Formula	Space group	Functional	Remark	E_form [eV/atom]
BeInAlSe4	I-4	r²SCAN	-	-0.9
Cs2GeCl2I2	I4/mmm	LDA	doubtful: it includes the strain energy of another functional's geometry	-1.5
ZrSn3Te5Se3	P1	rVV10	-	-0.4
BaSnWO6	P312	r2SCAN+rVV10	-	-2.5
CaAl4As4Se	R3m	PBEsol	-	-0.6
GaAl5N3As3	P3m1	r²SCAN	-	-0.6
KAgSe	P6_3/mmc	PBEsol	-	-0.7
ordered Cd0.4Zn0.6Se	Imm2	r²SCAN	-	-0.8
RhScBr6	C2	LDA	doubtful: it includes the strain energy of another functional's geometry	-1.4
ordered Mg0.5Cd0.5B2C2	P2/m	SOGGA	-	0.1
ScOI	C2/m	r2SCAN+D3(BJ)	-	-3.0
NaLiMgTe2	P3m1	r²SCAN	-	-1.2
CsVSSe2	P-1	r²SCAN	-	-1.1
Pd2Co5NiGe4	Fmm2	SevenNet-0 (machine-learned potential)	-	-0.3
Zn2SbTe	Amm2	PBEsol	-	0.0
ordered Cd0.25Zn0.75O	R-3m	rVV10	-	-1.4
Cs2CaS2O8	R-3m	LDA	-	-2.4
ordered Cd0.2Zn0.8S0.2Se0.8	I-4m2	r2SCAN+rVV10	-	-0.8
WPd3Cu2	P4/mmm	PBEsol	-	-0.1
BeZn3Se4	P3m1	PBEsol	-	-0.7
RbKCu2Se2	P-3m1	PET-OMat-S+D3(BJ) (machine-learned potential)	-	-0.6
In3BNP3	Cm	LDA	doubtful: it includes the strain energy of another functional's geometry	0.0
Sr2PtH4	I4/mmm	PBEsol	-	-0.6
BaAuGe	P6_3/mmc	r2SCAN+rVV10	doubtful: it includes the strain energy of another functional's geometry	-0.7